Computed values

gas-phase dissociative ionization e⁻ + Ru(allyl)I(CO)3 → Ru(allyl)I(CO)2 + CO⁺ + 2 e⁻
functional: ωB97M-V//ωB97X-D3(BJ)
remark: not checked against measurements
thermodynamic threshold energy at 0 K: 15.56 eV

gas-phase dissociative ionization e⁻ + PH2(NHMe) → PH(NHMe) + H⁺ + 2 e⁻
functional: CCSD(T)//ωB97X-D3(BJ)
remark: not checked against measurements
thermodynamic threshold energy at 0 K: 16.80 eV